| compound | symmetry | method | remark | elastic tensor component C11 [GPa] | elastic tensor component C12 [GPa] | elastic tensor component C13 [GPa] | elastic tensor component C33 [GPa] | elastic tensor component C44 [GPa] |
|---|---|---|---|---|---|---|---|---|
| MgInCu | P4/nmm | PET-MAD-S 1.6 (machine-learned potential) | doubtful: the cell is unstable against strain in DFT | 84.54 | 47.87 | 42.01 | 80.56 | -33.94 |
| Sn3H12GaN | R3m, no. 160 | PET-MAD-S 1.6+D3(BJ) (machine-learned potential) | doubtful: the cell is unstable against strain in DFT | 9.76 | 6.49 | 3.81 | 14.96 | 2.83 |
| KNa2BP2 | I4/mmm, no. 139 | PET-OMat-S (machine-learned potential) | doubtful: the cell is unstable against strain in DFT | 39.70 | 5.76 | 18.16 | 59.22 | -4.26 |
| MoFe2InN | P4/mmm, no. 123 | SevenNet-l3i5 (machine-learned potential) | - | 175.4 | 207.6 | 150.3 | 269.4 | 55.15 |
| In2PtAg | P4/mmm, no. 123 | SevenNet-l3i5 (machine-learned potential) | doubtful: it relaxed to a cell whose proportions differ from the given one's by over 8% | 105.8 | 81.11 | 93.12 | 108.8 | 13.11 |
| TaNb2VC4 | P3m1, no. 156 | PET-OMat-S (machine-learned potential) | doubtful: the cell is unstable against strain in DFT | 250.1 | 331.2 | 111.7 | 324.3 | 98.01 |
| TaZnGe2 | P4/nmm | PET-OMat-S (machine-learned potential) | doubtful: the cell is unstable against strain in DFT | 166.4 | 138.3 | 93.35 | 129.1 | -42.40 |
| lithium yttrium fluoride (LiYF4) | P4/mmm, no. 123 | PET-MAD-S 1.6 (machine-learned potential) | doubtful: the cell is unstable against strain in DFT | 153.9 | 83.13 | 26.48 | 138.2 | -116.8 |
| Fe4Sn3 | I4/mmm, no. 139 | DFT (PBEsol) | doubtful: the cell is unstable against strain in DFT | 134.4 | 56.97 | 49.94 | 93.78 | -57.15 |
| K2ScF5 | P4/mmm, no. 123 | DFT (PBEsol) | - | 35.45 | 4.00 | 7.26 | 123.2 | -1.87 |
| Ba2PdGe | R3m | PET-OMat-S (machine-learned potential) | - | 39.01 | 15.86 | -0.14 | -2.78 | -0.16 |
| BaZnCu2P2 | P-3m1 | PET-OMat-S (machine-learned potential) | doubtful: the cell is unstable against strain in DFT | 108.5 | 81.31 | 47.10 | 118.4 | -171.4 |